Simulation summary

tetragonal LiSr8 in I4/mmm by r²SCAN → magnetic moment 0.00 μB/atom
cubic Rb2AgHgF6 in Fm-3m by r²SCAN → Weiss temperature 41 K
tetragonal SrIrAlSi2 in I-4m2 by r²SCAN → ηQ(Si) 0.16
SrCaAuSi3 in Fmmm, 197Au Mössbauer spectrum by r²SCAN → electric quadrupole splitting at the gold nucleus 4.06 mm/s, principal EFG component Vzz at the Au site 38.2 ×10²¹ V/m², ηQ(Au) 0.12
orthorhombic TiGeO4 in Cmmm, Ti interstitial, in the growth that favours it most by r2SCAN with HSE06 band edges (remark: further charges may be stable) → formation energy E_f of the defect with charge +4 for a Fermi level at the top of the valence band -7.46 eV, formation energy E_f of the defect with charge +3 for a Fermi level at the top of the valence band -4.88 eV
L-Mg2NF by r²SCAN → polaron-renormalized hole effective mass 5.5 m₀
hexagonal MnRhAs in P-62m by r2SCAN+SOC → Mn orbital moment for magnetization along the c axis 0.016 Bohr magnetons, orbital contribution to the Mn magnetic moment with spins oriented along the a axis 0.015 Bohr magnetons
monoclinic La4NiAu in P21/m, Au-197 Moessbauer spectrometry by r²SCAN → electric quadrupole splitting at the gold nucleus 2.75 mm/s, principal EFG component Vzz at the Au site 24.6 ×10²¹ V/m², ηQ(Au) 0.57
Pd12Cu5Au in C2/m, 197Au Mössbauer spectrum by r²SCAN → electric quadrupole splitting at the gold nucleus -0.50 mm/s, principal EFG component Vzz at the Au site -4.63 ×10²¹ V/m², ηQ(Au) 0.32
monoclinic C18H14N2 in P21 by r2SCAN+rVV10 shifted to the HSE06 gap → Abbe number 7.6
monoclinic Tl2Ni(SeO3)2 in C2/m by HSE06 → computed minimum vertical gap between the valence and conduction bands 2.69 eV, computed Eg^SOC 2.67 eV
monoclinic Cs8Au3I4 in C2/m by r2SCAN+rVV10 → E above hull 91 meV atom⁻¹, atomization energy per atom 2.57 eV atom⁻¹, D_calc 4.31 g/cm³, DFT+SOC formation energy -0.971 eV atom⁻¹